First-principles data

Compound  System  Theory  Remark  Result
gas-phase reaction SiF4(NHMe2) → SiF4 + HNMe2  -  ωB97M(2)//PBE0-D3(BJ)  not checked against measurements  ΔH_diss(298 K) of the bond 53.3 kJ mol⁻¹
gas-phase reaction Cd(OiPr)2 → Cd(OiPr) + OiPr  -  PBE0-D3(BJ)  not checked against measurements  ΔH_diss(298 K) of the bond 271.9 kJ mol⁻¹; reaction entropy change at 298 K, 1 bar 185 J/(mol K)
gas-phase reaction SnF3Cl → SnF3 + Cl  -  ωB97M-V//PBE0-D3(BJ)  -  ΔH_diss(298 K) of the bond 349.0 kJ mol⁻¹; Gibbs free energy change of the reaction at 298 K and 1 bar 309 kJ mol⁻¹; Gibbs free energy change of the reaction at 500 K and 1 bar 281 kJ mol⁻¹; Gibbs free energy change of the reaction at 700 K and 1 bar 253 kJ mol⁻¹
gas-phase reaction BMe2(OiPr) → BMe2 + OiPr  -  PBE0-D3(BJ)  not checked against measurements  ΔH_diss(298 K) of the bond 551.3 kJ mol⁻¹; reaction entropy change at 298 K, 1 bar 189 J/(mol K)
gas-phase reaction Ga(guan)3 → Ga(guan)2 + guan  guan: N,N'-diisopropyl-2-dimethylamidoguanidinato  r2SCAN-D4//PBE0-D3(BJ)  not checked against measurements  ΔH_diss(298 K) of the bond 297.3 kJ mol⁻¹
gas-phase reaction ZnCl(hmds) → ZnCl + hmds  hmds: bis(trimethylsilyl)amido  r2SCAN-D4//PBE0-D3(BJ)  not checked against measurements  ΔH_diss(298 K) of the bond 362.5 kJ mol⁻¹
gas-phase reaction LaCp2(NEtMe) → LaCp2 + NEtMe  -  CCSD(T)//PBE0-D3(BJ)  not checked against measurements; a large T1 diagnostic  ΔH_diss(298 K) of the bond 346.4 kJ mol⁻¹
gas-phase reaction Zr(MeCp)(NEt2)3 → Zr(MeCp)(NEt2)2 + NEt2  -  r2SCAN-D4//PBE0-D3(BJ)  not checked against measurements  ΔH_diss(298 K) of the bond 315.4 kJ mol⁻¹
gas-phase reaction VCl3(SMe) → VCl3 + SMe  -  CCSD(T)//PBE0-D3(BJ)  not checked against measurements; the program warned about an electronic state  ΔH_diss(298 K) of the bond 248.2 kJ mol⁻¹
the gas-phase reaction Ti(NHMe)4 → Ti(NHMe)3 + NHMe  -  PBE0-D3(BJ)  not checked against measurements  ΔH_diss(298 K) of the bond 325.0 kJ mol⁻¹; reaction entropy change at 298 K, 1 bar 172 J/(mol K)
gas-phase reaction Rh(allyl)(chd) → Rh(allyl) + chd  chd: 1,3-cyclohexadiene  CCSD(T)//PBE0-D3(BJ)  not checked against measurements  ΔH_diss(298 K) of the bond 249.3 kJ mol⁻¹
gas-phase reaction SnHCl3 → SnHCl2 + Cl  -  ωB97M-V//PBE0-D3(BJ)  -  ΔH_diss(298 K) of the bond 366.5 kJ mol⁻¹; Gibbs free energy change of the reaction at 298 K and 1 bar 324 kJ mol⁻¹; Gibbs free energy change of the reaction at 500 K and 1 bar 294 kJ mol⁻¹; Gibbs free energy change of the reaction at 700 K and 1 bar 264 kJ mol⁻¹
the gas-phase reaction ReCp(CO)2(PF3) → ReCp(CO)(PF3) + CO  -  ωB97M(2)//PBE0-D3(BJ)  not checked against measurements  ΔH_diss(298 K) of the bond 295.0 kJ mol⁻¹
the gas-phase reaction Lu(OMe)3 → Lu(OMe)2 + OMe  -  CCSD(T)//PBE0-D3(BJ)  not checked against measurements  ΔH_diss(298 K) of the bond 446.7 kJ mol⁻¹
gas-phase reaction TaF4(NCO) → TaF4 + NCO  -  CCSD(T)//PBE0-D3(BJ)  not checked against measurements  ΔH_diss(298 K) of the bond 439.3 kJ mol⁻¹
gas-phase reaction TiCpI3 → TiCpI2 + I  -  r2SCAN-D4//PBE0-D3(BJ)  -  ΔH_diss(298 K) of the bond 229.1 kJ mol⁻¹
the gas-phase reaction TiCl3(NH2) → TiCl2(NH2) + Cl  -  PBE0-D3(BJ)  -  ΔH_diss(298 K) of the bond 383.3 kJ mol⁻¹; reaction entropy change at 298 K, 1 bar 127 J/(mol K)
gas-phase reaction SeCl(OEt) → SeCl + OEt  -  ωB97M(2)//PBE0-D3(BJ)  not checked against measurements  ΔH_diss(298 K) of the bond 238.6 kJ mol⁻¹
gas-phase reaction GeH3(OEt) → GeH2(OEt) + H  -  r2SCAN-D4//PBE0-D3(BJ)  -  ΔH_diss(298 K) of the bond 332.9 kJ mol⁻¹
gas-phase reaction BiH2(hmds) → BiH2 + hmds  hmds: bis(trimethylsilyl)amido  ωB97M(2)//PBE0-D3(BJ)  not checked against measurements  ΔH_diss(298 K) of the bond 249.1 kJ mol⁻¹
gas-phase reaction SnH3Cl → SnH3 + Cl  -  r2SCAN-D4//PBE0-D3(BJ)  -  ΔH_diss(298 K) of the bond 383.3 kJ mol⁻¹
gas-phase reaction ZrCl3(acac) → ZrCl2(acac) + Cl  acac: acetylacetonato  CCSD(T)//PBE0-D3(BJ)  not checked against measurements  ΔH_diss(298 K) of the bond 401.9 kJ mol⁻¹
gas-phase reaction Sc(NCO)3 → Sc(NCO)2 + NCO  -  PBE0-D3(BJ)  not checked against measurements  ΔH_diss(298 K) of the bond 502.3 kJ mol⁻¹; reaction entropy change at 298 K, 1 bar 170 J/(mol K)
gas-phase reaction Ag(NMe2) → Ag + NMe2  -  r2SCAN-D4//PBE0-D3(BJ)  not checked against measurements  ΔH_diss(298 K) of the bond 110.0 kJ mol⁻¹